Al$_{2}$FeVMn$_{2}$Ti$_{2}$ [P$\bar{4}$m2] was studied in optB86b-vdW (remark: doubtful), where its density of states N(E) averaged over approximately E$_{F}$ ± 0.2 eV equals 1.198 states/eV per atom, its DOS spin polarization near E$_{F}$ equals 8.30 % and its largest single-site spin moment (m$_{max}$) equals 2.360 μB.